First-principles data

## bare, unpassivated (0001) surface of the α polymorph of Al2O3, surface Al atom (bonded to 3 O, and to N of the adsorbate; 0.3 Å above the adsorbate-free surface's top heavy atom; one of 2 alike) beside intact adsorbed SiH(NMe2)3, coverage 0.73 per nm²
r2SCAN ΔSCF on r2SCAN+rVV10 geometries results
remark: its lab check passed, but had no case like this
Al 2p3/2 binding energy shift relative to the substrate peak: -0.35 eV
initial-state contribution to the Al 2p3/2 core-level shift relative to the substrate peak: -0.58 eV
ΔBE_final(Al 2p3/2) vs. substrate peak: 0.23 eV

## pristine NiAl(110), surface Al atom (bonded to 6 Ni and 4 Al, and to Cl of the adsorbate; level with the adsorbate-free surface's top heavy atom) beside adsorbed atomic Cl, coverage 1.08 per nm²
RPBE ΔSCF on r2SCAN+rVV10 geometries results
remark: its lab check passed, but had no case like this
Al 2p3/2 binding energy shift relative to the substrate peak: 0.43 eV

## pristine AlN(10-10), surface Al atom (bonded to 3 N, and to S of the adsorbate; 0.1 Å below the adsorbate-free surface's top heavy atom) beside intact adsorbed EtSH, coverage 1.08 per nm²
r2SCAN ΔSCF on r2SCAN+rVV10 geometries results
remark: its lab check passed, but had no case like this; at best metastable, as a reacted form is lower
Al 2p3/2 binding energy shift relative to the substrate peak: 0.40 eV
initial-state contribution to the Al 2p3/2 core-level shift relative to the substrate peak: 0.35 eV
ΔBE_final(Al 2p3/2) vs. substrate peak: 0.05 eV

## bare RuAl(110), surface Al atom (bonded to 6 Ru and 3 Al, and to O of the adsorbate; level with the adsorbate-free surface's top heavy atom) beside reacted HCOOH (split into CHO2 (on Al and Ru) and H (on Ru)), coverage 1.00 per nm²
PBEsol ΔSCF on r2SCAN+rVV10 geometries results
remark: its lab check passed, but had no case like this; other products may be lower
Al 2p3/2 binding energy shift relative to the substrate peak: 0.69 eV